Calculated properties

BiSb3S4F4 in No. 6 by PET-MAD-S 1.6+D3(BJ) (machine-learned potential) => formation energy from the elements -1.34 eV per atom
PdPtTe2O6 in No. 2 by rVV10 => formation energy from the elements -0.82 eV per atom
CdSc2SeTe3 in No. 1 by PET-OMat-S (machine-learned potential) => formation energy from the elements -0.90 eV per atom
Zr2RhAu in No. 123 by PET-MAD-S 1.6 (machine-learned potential) (remark: doubtful: it relaxed to a cell whose proportions differ from the given one's by over 8%) => formation energy from the elements -0.62 eV per atom